Computed values

compound & symmetry & case & theory & remark & result \\
\hline
capacitor at V = 0 (film: wurtzite Al$_{0.67}$Sc$_{0.33}$N (0001), both electrodes: HfN (111) with Hf termination) & - & film thickness: 8 cation planes, alloy order: zigzag minority-cation chains, electrodes: rock-salt HfN strained to the film, interfaces: abrupt, single domain, plane order: tail to head of P & r²SCAN+rVV10 & not checked against measurements & density of states at the Fermi level in cation plane 1 0.061 per eV per cation; density of states at the Fermi level in cation plane 2 0.0079 per eV per cation; density of states at the Fermi level in cation plane 3 0.0013 per eV per cation; density of states at the Fermi level in cation plane 4 0.00026 per eV per cation; density of states at the Fermi level in cation plane 5 0.00029 per eV per cation; density of states at the Fermi level in cation plane 6 0.0013 per eV per cation \\
the gas-phase reaction Y(SiMe3)3 → Y(SiMe3)2 + SiMe3 & - & - & ωB97M(2)//PBE0-D3(BJ) & not checked against measurements & bond dissociation enthalpy at 298 K 221.4 kJ/mol \\
tetragonal P42/nmc ZrO$_2$ supercell with substitutional Ce clustered on adjacent positions making up 12.5% of the cation sublattice & - & Zr$_{28}$Ce$_4$O$_{64}$ supercell, cell shape and volume relaxed to zero stress & r²SCAN+rVV10 & - & mean Born effective charge of Ce 5.41 e; mean Born effective charge of Zr 5.51 e; mean Born effective charge of O -2.75 e \\
bare Si(100), with buckled dimers (p(2×2)) & - & C atom (bonded to 3 H and B; one of 3 alike) of intact adsorbed BMe3, coverage 0.85 per nm² & r²SCAN on r²SCAN+rVV10 geometries & at best metastable, as a reacted form is lower & Bader charge of C (ground state) -0.59 e; Bader charge of C (with the core hole, counting its charge) -1.31 e; adsorbate's gain of Bader electrons with the core hole (which overstates the charge transfer) 0.28; range of the initial-state C 1s shifts over the like atoms (highest less lowest) 0.29 eV \\
substrate-free film of 10 cation layers cut parallel to (0001) from a wurtzite-type AlN crystal (P63mc) & - & 3 H⁺ on the negative surface balanced by as many OH⁻ on the positive surface, adsorbed in a 33 Å² (2×2) cell & r²SCAN on r²SCAN+rVV10 geometries & not checked against measurements & surface energy (mean of both faces, relative to the crystal and free H2O at 0 K) -0.1 J/m²; energy relative to the bulk wurtzite (P63mc) phase and free H2O at 0 K -13.3 meV per cation; energy change from the bare film (per pair of charges put on the faces, taking up H2O, negative if favorable) -5.693 eV \\
Ca- and Mo-codoped o-ZrO$_2$ (Pca2₁), Ca at 3.12% and Mo at 3.12% of the cation sublattice & - & zero stress, single Zr$_{30}$CaMoO$_{64}$ SQS cell, homogeneous polarization switching with polar and spacer layers interchanged & r²SCAN+rVV10 & - & mean travel of the anions relative to the cations 0.565 Å; effective charge of an anion over its travel -1.97 e \\
adsorbate-free monoclinic ZrO$_2$(-111) & - & recoil ejection of O from the surface, T = 0 K, cell area A = 1.33 nm², outward recoil ⊥ surface, O bound to 3 substrate Zr atoms, height −0.45 Å relative to the topmost atom & r2SCAN & not checked against measurements & frozen-atom removal energy (to take neutral O far away with every atom frozen) 9.39 eV \\
low quartz (silica) & - & B$_{Si}$-Ge$_{Si}$ complex, charge 0, spin 1/2, about C1 symmetry, nucleus: Ge with 4 O at 1.72 to 1.77 Å, part of the defect, 1.77 Å from the atom with the most spin & PBEsol on HSE06 geometries & - & quadrupole coupling eQVzz/h of ⁷³Ge -9.20 MHz; net spin on the atom (in its Voronoi cell) -0.007 electrons \\
a regular In-O bond near the interface of amorphous HfO2 on amorphous InGaZn4O7 & - & 0.7 Å into the amorphous InGaZn4O7 from interface 2, total charge 0, reaction: among the atoms of In-O + H2O, a step that breaks Zn-O, O-Hf, Hf-O, Hf-O and O-H and forms In-O, Zn-O, Hf-O and O-H & r²SCAN+rVV10 & one path at one site in one model; a more direct path may be much lower; not checked against measurements & energy of the transition state relative to the neutral site alone and H2O in the gas -0.23 eV \\
solid AsI3 & - & molecular crystal, space group R-3, 2 formula units per primitive cell & r²SCAN+rVV10//rev-vdW-DF2 & the same calculation in rev-vdW-DF2 missed its lab check on differences between like compounds; the crystal's bond lengths may be wrong, to judge by measurements; the molecule's bonding changes as it leaves the crystal & static sublimation energy (no vibrations) 94.6 kJ/mol; sublimation enthalpy at 298 K 89.8 kJ/mol \\
the reaction MoO2(C2H5)Cl* + H* → MoO2Cl* + C2H6* on Mo(110) & - & - & RPBE//rev-vdW-DF2 & further bonds break past the saddle & activation barrier from the separately adsorbed reactants 0.78 eV \\
amorphous In-Ga-Zn oxide (In:Ga:Zn = 1:3:6) & - & Ga atom (bonded to 4 O; to 5 O without the defect; 3.36 Å from the defect) at interstitial H (charge +1; as a hydroxyl; nearest metals Zn at 2.4 Å, Ga at 2.5 Å, Zn at 2.6 Å, Zn at 2.8 Å and Zn at 2.9 Å) & r2SCAN & not checked against measurements; a learned potential made the glass; without the cell's charged background, about 0.2 eV higher per unit of positive charge; with the core hole its sign may differ & initial-state Ga 1s binding-energy shift (relative to its element's mean in the defect-free film) 0.17 eV; initial-state Ga 1s binding-energy shift (relative to the same atom without the defect) 0.18 eV \\
surface-hydroxylated m-HfO$_2$(001) (7.6 OH_br/nm²) & - & C atom (in C3H9Si; bonded to 3 H and Si; one of 3 alike) of reacted SiMe3Cl (split into C3H9Si (on O) and Cl (on Hf)), areal coverage of 0.95 per square nanometer & PBEsol ΔSCF on r²SCAN+rVV10 geometries & its lab check passed, but had no case like this; other products may be lower & core-level C 1s binding energy (from the vacuum level of the adsorbate-free surface, calibrated to one measured line) 288.86 eV \\
ZnInGaO4 & R3m & Si on Ga's site & DD-RSH-CAM + a hydrogenic model with r²SCAN's band mass & the host's gap may be too wide; this method missed its lab check & transition level above valence band (+1/0) 4.44 eV; transition level below conduction band (+1/0) 0.03 eV \\
5-layer-thick WSe$_2$ film stacked AbA-BaB-AcA-CbC-BcB & - & sites labeled bottom to top, uppercase for anions and lowercase for cations & HSE06 on r²SCAN+rVV10 geometries & not checked against measurements & calculated band gap 1.6 eV \\
tricarbonyl(1,3-cyclohexadiene)ruthenium adsorbed on diamond(100)-(2×1), with one H on each dimer atom & - & coverage 0.99 per nm², intact & r²SCAN+rVV10 & - & shortest nonbonded distance from adsorbate H to surface H 2.16 Å \\